{"formula": "baddeleyite-type HfO₂", "case": "hydrogen interstitial defect complexed with carbon replacing oxygen (Hᵢ–C_O), O site, CN = 3 (Hf), d_avg = 2.08 Å, M = 1 μB (q = +2), 0 μB (q = +1)", "xc": "HISS", "remark": "it has rearranged away from the named sites; one charge is never the lowest (negative U); such values missed their lab check", "0 K emission peak width (FWHM) for capture of a CBM electron by the +2 charge state [eV]": 0.56}
{"formula": "4H-SiC", "sg": "P6₃mc, #186", "case": "iron interstitial defect (Feᵢ), total spin moment of 2 μB in the 0 charge state and 1 μB in the -1 charge state", "xc": "DD-r2SCAN", "remark": "such values missed their lab check", "emission FWHM at 0 K for hole capture in charge state -1 [eV]": 0.35}